Computed values

Formula; Space group; System; Functional; Remark; Result
ordered Ga₀.₅Al₀.₅Sb; No. 160; (11-20)-oriented surface, thickness t = 4.3 Å; PBE; -; ionization energy 4.91 eV
Co₃Ag; No. 139; -; MACE-MPA-0 (machine-learned potential); without LO-TO splitting; top optical phonon 224 cm-1